Calculated properties

Calculations on an ordered monolayer of the phosphonic acid C12H24F3O3P (R-PO(OH)2 → RPO3H* + H*, R = 12,12,12-trifluorododecyl, H* on a surface anion) on bare anatase TiO2(101) with BEEF-vdW on rev-vdW-DF2 geometries (remark: not checked against measurements; a small difference, which magnifies errors; at one density or more, protons moved, so the layer isn't quite the equation's product) yield a reaction energy ΔEr per molecule inserted into the monolayer (from 3.45 to 3.88 molecules/nm², negative if downhill) of -1.9 eV.

Calculations on an ordered monolayer of the sulfonic acid C6H6O3S (R-SO3H → RSO3* + ½ H2, R = phenyl) on bare Ir(111) with optB88-vdW on rev-vdW-DF2 geometries (remark: not checked against measurements; a thicker slab probably binds a little more strongly; a small difference, which magnifies errors) yield a reaction energy ΔEr per molecule inserted into the monolayer (from 3.93 to 4.49 molecules/nm², negative if downhill) of -1.4 eV and a reaction energy ΔEr per molecule inserted into the monolayer (from 4.49 to 5.24 molecules/nm², negative if downhill) of -1.7 eV.